DFT results

SevenNet-l3i5 (machine-learned potential) gives LuO2 (lutetium oxide) (P4/nmm, tetragonal) a heat of formation of -2.76 eV/atom.

PET-OMAD-S (machine-learned potential) gives Ge3Si3N8 (R3, rhombohedral) a heat of formation of -0.65 eV/atom.